compound  symmetry  method  result
Ir2CuAl  Fm-3m, #225  PBEsol  formation energy -0.34 eV/atom
NiSn4  Fmmm  HSE06  calculated band gap 0.00 eV
ordered Ba0.75Ca0.25  P-6m2, #187  HSE06  calculated band gap 0.00 eV
Cs3RbCu2P2  Pm  LDA  hole mass (harmonic mean over directions) 0.828 m_e